Computed values

Stillinger-Weber (force field) run on Zn2SSe (space group P3m1), +2% biaxial strain in the (0001) plane finished: lowest Γ-point phonon frequency excluding acoustic modes (imaginary reported as negative) = 97.67 cm-1
DFT-LDA run on W2MoTaS8 (space group #187) (remark: doubtful: it includes the strain energy of another functional's geometry) finished: ΔHf = -1.1 eV atom⁻¹
DFT (PBEsol) run on GaAl5As6 (space group #25), +2% uniaxial strain along [010] finished: V/N = 23 A^3/atom
r2SCAN meta-GGA run on GaBC (space group P-6m2) finished: ΔHf = 0.3 eV atom⁻¹
DFT (PBE) run on Sr2Fe2Al (space group #5) finished: a = 10.00 angstrom, b lattice parameter = 6.100 angstrom, c-axis length = 9.568 angstrom, interaxial angle β in the conventional cell = 121.4 degrees
PBE0 run on Ba3ZrTi2O9 (space group #99), at 5 GPa finished: calculated direct band gap = 4.099 eV
PET-OMAD-S (machine-learned potential) run on Nb5C2N3 (space group #71), -2.4% biaxial strain in the (001) plane finished: strain energy = 21.98 meV/atom, average in-plane stress (σxx + σyy)/2 (tensile > 0) = -13.93 GPa
DFT (PBEsol) run on NiCu3Al4 (space group #47), +3.6% uniaxial strain along [100] finished: distance from Al to its farthest first-shell neighbor = 2.997 angstrom, mean lateral strain ε_lat = -1.634 %